{"compound": "rhombohedral ordered InP0.25As0.75", "space_group": "R3m", "method": "DFT (PBEsol)", "cell volume per atom [Å³/atom]": 27.5}
{"compound": "monoclinic Nb1 Se2 Ta2 Te4", "space_group": "Cm", "system": "+0.75% uniaxial strain along [001]", "method": "PBE+D3(BJ)", "cell volume per atom [Å³/atom]": 23.6}